crystal  symmetry  method  remark  formation energy referenced to the P-43m phases of BeZn3S4 and BeMg3S4 [meV per atom]
BeMg2ZnS4  P-42m  M06-SX  doubtful: it includes the strain energy of another functional's geometry  5.743